Within GGA-PBEsol, a neutral phosphorus vacancy (site 4 of 6) in Ga₂AlP₃ [P3m1] (36-atom cell, chemical potentials of the pure elements) is found to have an energy of formation of 3.3 eV.